Simulation summary

1. (101)-oriented alpha-cristobalite SiO₂ with 4.9 surface NH₂ sites per nm², band of the symmetric N-H stretch of weakly hydrogen-bonded NH2 bonded to Si (the higher in wavenumber of 2 such; 4 modes per cell), slab model with a cell area of 1.6 nm²: rev-vdW-DF2 (remark: such values missed their lab check in r2SCAN+rVV10; one of several forms of this termination) harmonic freq. (intensity-weighted avg.) 3342 1/cm
2. Si(100)-2×1 saturated with one OH and one H per dimer (OH groups aligned on one side of the row), band of the O-H stretch of hydrogen-bonded OH bonded to Si (one mode per cell) at the reacting site after the step O-H* + Hf(NEtMe)4 → O-Hf(NEtMe)3* + HNEtMe, slab model with a cell area of 1.2 nm²: GGA-PBEsol (remark: the product may have lower forms) harmonic frequency 2739 1/cm